ordered ScPt2Sn0.5Si0.5 [Amm2] by r2SCAN -> ωp 3.70 eV, root mean square (RMS) electron velocity on the Fermi surface 5.97 ×10⁵ m/s, product of resistivity and mean free path 22.7 ×10⁻¹⁶ Ω m², minimum unscreened plasma frequency 1.88 eV, maximum Drude plasma frequency 5.30 eV, ρλ along the most favorable axis 11.9 ×10⁻¹⁶ Ω m²
Ti3Cu3Ga2 [Pmmm] by r2SCAN -> ωp 3.74 eV, root mean square (RMS) electron velocity on the Fermi surface 3.96 ×10⁵ m/s, product of resistivity and mean free path 14.7 ×10⁻¹⁶ Ω m², minimum unscreened plasma frequency 3.38 eV, maximum Drude plasma frequency 4.11 eV, ρλ along the most favorable axis 13.0 ×10⁻¹⁶ Ω m²
NiPd2B [Pmma] by r2SCAN -> ωp 4.19 eV, root mean square (RMS) electron velocity on the Fermi surface 4.24 ×10⁵ m/s, product of resistivity and mean free path 12.7 ×10⁻¹⁶ Ω m², minimum unscreened plasma frequency 3.40 eV, maximum Drude plasma frequency 4.64 eV, ρλ along the most favorable axis 10.3 ×10⁻¹⁶ Ω m²
Ca5ZnIn4 [P4/mmm] by r2SCAN -> ωp 5.73 eV, root mean square (RMS) electron velocity on the Fermi surface 8.56 ×10⁵ m/s, product of resistivity and mean free path 13.3 ×10⁻¹⁶ Ω m², minimum unscreened plasma frequency 5.23 eV, maximum Drude plasma frequency 5.97 eV, ρλ along the most favorable axis 12.6 ×10⁻¹⁶ Ω m²
TiNbMoPd [P4mm] by r2SCAN -> ωp 4.44 eV, root mean square (RMS) electron velocity on the Fermi surface 4.02 ×10⁵ m/s, product of resistivity and mean free path 10.7 ×10⁻¹⁶ Ω m², minimum unscreened plasma frequency 4.25 eV, maximum Drude plasma frequency 4.53 eV, ρλ along the most favorable axis 10.4 ×10⁻¹⁶ Ω m²
ordered ZrAs0.5P0.5 [P63/mmc] by r2SCAN -> ωp 3.00 eV, root mean square (RMS) electron velocity on the Fermi surface 5.02 ×10⁵ m/s, product of resistivity and mean free path 29.6 ×10⁻¹⁶ Ω m², minimum unscreened plasma frequency 2.35 eV, maximum Drude plasma frequency 3.28 eV, ρλ along the most favorable axis 25.6 ×10⁻¹⁶ Ω m²
Ba2MgAu4Ga3 [P-4m2] by r2SCAN -> ωp 4.09 eV, root mean square (RMS) electron velocity on the Fermi surface 4.71 ×10⁵ m/s, product of resistivity and mean free path 15.4 ×10⁻¹⁶ Ω m², minimum unscreened plasma frequency 4.05 eV, maximum Drude plasma frequency 4.11 eV, ρλ along the most favorable axis 14.2 ×10⁻¹⁶ Ω m²
TiTaPd2 [P4/mmm] by r2SCAN -> ωp 5.34 eV, root mean square (RMS) electron velocity on the Fermi surface 4.89 ×10⁵ m/s, product of resistivity and mean free path 8.80 ×10⁻¹⁶ Ω m², minimum unscreened plasma frequency 4.64 eV, maximum Drude plasma frequency 5.66 eV, ρλ along the most favorable axis 7.82 ×10⁻¹⁶ Ω m²
Y5AuIn4 [P4/mmm] by r2SCAN -> ωp 3.57 eV, root mean square (RMS) electron velocity on the Fermi surface 4.67 ×10⁵ m/s, product of resistivity and mean free path 20.5 ×10⁻¹⁶ Ω m², minimum unscreened plasma frequency 3.43 eV, maximum Drude plasma frequency 3.63 eV, ρλ along the most favorable axis 20.0 ×10⁻¹⁶ Ω m²
FeNi4Al5 [P4/mmm] by r2SCAN -> ωp 4.39 eV, root mean square (RMS) electron velocity on the Fermi surface 4.67 ×10⁵ m/s, product of resistivity and mean free path 12.9 ×10⁻¹⁶ Ω m², minimum unscreened plasma frequency 3.68 eV, maximum Drude plasma frequency 4.71 eV, ρλ along the most favorable axis 11.4 ×10⁻¹⁶ Ω m²
Ca2Mg3In [R-3m] by r2SCAN -> ωp 4.77 eV, root mean square (RMS) electron velocity on the Fermi surface 6.27 ×10⁵ m/s, product of resistivity and mean free path 14.7 ×10⁻¹⁶ Ω m², minimum unscreened plasma frequency 4.42 eV, maximum Drude plasma frequency 5.41 eV, ρλ along the most favorable axis 12.3 ×10⁻¹⁶ Ω m²
SrLaCu4 [Pmmm] by r2SCAN -> ωp 4.52 eV, root mean square (RMS) electron velocity on the Fermi surface 5.04 ×10⁵ m/s, product of resistivity and mean free path 13.3 ×10⁻¹⁶ Ω m², minimum unscreened plasma frequency 3.91 eV, maximum Drude plasma frequency 4.97 eV, ρλ along the most favorable axis 11.8 ×10⁻¹⁶ Ω m²
Ag5InSn2 [I4/mmm] by r2SCAN -> ωp 7.15 eV, root mean square (RMS) electron velocity on the Fermi surface 11.2 ×10⁵ m/s, product of resistivity and mean free path 11.1 ×10⁻¹⁶ Ω m², minimum unscreened plasma frequency 7.07 eV, maximum Drude plasma frequency 7.19 eV, ρλ along the most favorable axis 10.9 ×10⁻¹⁶ Ω m²
Sc2AuGe2 [P4/mbm] by r2SCAN -> ωp 3.67 eV, root mean square (RMS) electron velocity on the Fermi surface 4.61 ×10⁵ m/s, product of resistivity and mean free path 17.5 ×10⁻¹⁶ Ω m², minimum unscreened plasma frequency 3.60 eV, maximum Drude plasma frequency 3.71 eV, ρλ along the most favorable axis 15.8 ×10⁻¹⁶ Ω m²
Ta3VB8 [P6/mmm] by r2SCAN -> ωp 6.59 eV, root mean square (RMS) electron velocity on the Fermi surface 6.55 ×10⁵ m/s, product of resistivity and mean free path 7.87 ×10⁻¹⁶ Ω m², minimum unscreened plasma frequency 6.10 eV, maximum Drude plasma frequency 6.82 eV, ρλ along the most favorable axis 7.26 ×10⁻¹⁶ Ω m²
Y5BiP4 [R-3m] by r2SCAN -> ωp 2.49 eV, root mean square (RMS) electron velocity on the Fermi surface 5.86 ×10⁵ m/s, product of resistivity and mean free path 47.7 ×10⁻¹⁶ Ω m², minimum unscreened plasma frequency 0.66 eV, maximum Drude plasma frequency 3.02 eV, ρλ along the most favorable axis 32.7 ×10⁻¹⁶ Ω m²
Mg2Ni4Ga3 [Cmce] by r2SCAN -> ωp 4.00 eV, root mean square (RMS) electron velocity on the Fermi surface 4.29 ×10⁵ m/s, product of resistivity and mean free path 14.2 ×10⁻¹⁶ Ω m², minimum unscreened plasma frequency 3.61 eV, maximum Drude plasma frequency 4.51 eV, ρλ along the most favorable axis 11.4 ×10⁻¹⁶ Ω m²
RuPt4 [R-3m] by r2SCAN -> ωp 7.00 eV, root mean square (RMS) electron velocity on the Fermi surface 4.48 ×10⁵ m/s, product of resistivity and mean free path 5.35 ×10⁻¹⁶ Ω m², minimum unscreened plasma frequency 5.48 eV, maximum Drude plasma frequency 7.65 eV, ρλ along the most favorable axis 4.54 ×10⁻¹⁶ Ω m²
Co3Ir [Pnma] by r2SCAN -> ωp 4.18 eV, root mean square (RMS) electron velocity on the Fermi surface 3.27 ×10⁵ m/s, product of resistivity and mean free path 10.8 ×10⁻¹⁶ Ω m², minimum unscreened plasma frequency 4.03 eV, maximum Drude plasma frequency 4.30 eV, ρλ along the most favorable axis 10.1 ×10⁻¹⁶ Ω m²
Ta6MoPt [I4/mmm] by r2SCAN -> ωp 4.62 eV, root mean square (RMS) electron velocity on the Fermi surface 4.93 ×10⁵ m/s, product of resistivity and mean free path 13.6 ×10⁻¹⁶ Ω m², minimum unscreened plasma frequency 3.79 eV, maximum Drude plasma frequency 4.99 eV, ρλ along the most favorable axis 11.7 ×10⁻¹⁶ Ω m²
Zr12Co5Bi [Immm] by r2SCAN -> ωp 1.70 eV, root mean square (RMS) electron velocity on the Fermi surface 1.76 ×10⁵ m/s, product of resistivity and mean free path 33.0 ×10⁻¹⁶ Ω m², minimum unscreened plasma frequency 1.66 eV, maximum Drude plasma frequency 1.76 eV, ρλ along the most favorable axis 31.1 ×10⁻¹⁶ Ω m²
ZrNiCu [I4mm] by r2SCAN -> ωp 4.33 eV, root mean square (RMS) electron velocity on the Fermi surface 5.01 ×10⁵ m/s, product of resistivity and mean free path 13.7 ×10⁻¹⁶ Ω m², minimum unscreened plasma frequency 3.79 eV, maximum Drude plasma frequency 4.57 eV, ρλ along the most favorable axis 12.5 ×10⁻¹⁶ Ω m²
BaAuF [Cmcm] by r²SCAN+rVV10 -> ωp 0.48 eV, root mean square (RMS) electron velocity on the Fermi surface 2.10 ×10⁵ m/s, product of resistivity and mean free path 481 ×10⁻¹⁶ Ω m², minimum unscreened plasma frequency 0.30 eV, maximum Drude plasma frequency 0.58 eV, ρλ along the most favorable axis 360 ×10⁻¹⁶ Ω m²
ScTi4S8 [R-3m] by r2SCAN -> ωp 3.11 eV, root mean square (RMS) electron velocity on the Fermi surface 3.94 ×10⁵ m/s, product of resistivity and mean free path 21.2 ×10⁻¹⁶ Ω m², minimum unscreened plasma frequency 1.81 eV, maximum Drude plasma frequency 3.59 eV, ρλ along the most favorable axis 15.9 ×10⁻¹⁶ Ω m²
Hf2ZrN [Cmmm] by r2SCAN -> ωp 3.73 eV, root mean square (RMS) electron velocity on the Fermi surface 4.91 ×10⁵ m/s, product of resistivity and mean free path 18.3 ×10⁻¹⁶ Ω m², minimum unscreened plasma frequency 2.99 eV, maximum Drude plasma frequency 4.28 eV, ρλ along the most favorable axis 14.5 ×10⁻¹⁶ Ω m²
Ca6MgGa2 [Immm] by r2SCAN -> ωp 1.79 eV, root mean square (RMS) electron velocity on the Fermi surface 2.70 ×10⁵ m/s, product of resistivity and mean free path 45.0 ×10⁻¹⁶ Ω m², minimum unscreened plasma frequency 1.69 eV, maximum Drude plasma frequency 1.91 eV, ρλ along the most favorable axis 43.1 ×10⁻¹⁶ Ω m²
CaNi4Ir2 [I4/mmm] by r2SCAN -> ωp 3.80 eV, root mean square (RMS) electron velocity on the Fermi surface 3.37 ×10⁵ m/s, product of resistivity and mean free path 12.4 ×10⁻¹⁶ Ω m², minimum unscreened plasma frequency 2.99 eV, maximum Drude plasma frequency 5.05 eV, ρλ along the most favorable axis 8.17 ×10⁻¹⁶ Ω m²
FeHC5O4 [C2/m] by r2SCAN -> ωp 0.31 eV, root mean square (RMS) electron velocity on the Fermi surface 1.12 ×10⁵ m/s, product of resistivity and mean free path 660 ×10⁻¹⁶ Ω m², minimum unscreened plasma frequency 0.17 eV, maximum Drude plasma frequency 0.40 eV, ρλ along the most favorable axis 432 ×10⁻¹⁶ Ω m²
Y2Pt4InGe3 [P-4m2] by r2SCAN -> ωp 4.77 eV, root mean square (RMS) electron velocity on the Fermi surface 5.70 ×10⁵ m/s, product of resistivity and mean free path 12.8 ×10⁻¹⁶ Ω m², minimum unscreened plasma frequency 4.67 eV, maximum Drude plasma frequency 4.82 eV, ρλ along the most favorable axis 11.7 ×10⁻¹⁶ Ω m²
NiPu2HfS5 [Cmc21] by r2SCAN -> ωp 0.20 eV, root mean square (RMS) electron velocity on the Fermi surface 0.88 ×10⁵ m/s, minimum unscreened plasma frequency 0.10 eV, maximum Drude plasma frequency 0.28 eV, ρλ along the most favorable axis 691 ×10⁻¹⁶ Ω m², spin polarization P of the electric current 43 %
Hf3Mn2Al [P4/mmm] by r2SCAN -> ωp 3.34 eV, root mean square (RMS) electron velocity on the Fermi surface 3.77 ×10⁵ m/s, product of resistivity and mean free path 19.5 ×10⁻¹⁶ Ω m², minimum unscreened plasma frequency 2.34 eV, maximum Drude plasma frequency 3.74 eV, ρλ along the most favorable axis 15.4 ×10⁻¹⁶ Ω m²
Y3Pd2Zn7 [R-3m] by r2SCAN -> ωp 4.03 eV, root mean square (RMS) electron velocity on the Fermi surface 4.49 ×10⁵ m/s, product of resistivity and mean free path 14.7 ×10⁻¹⁶ Ω m², minimum unscreened plasma frequency 3.99 eV, maximum Drude plasma frequency 4.04 eV, ρλ along the most favorable axis 14.5 ×10⁻¹⁶ Ω m²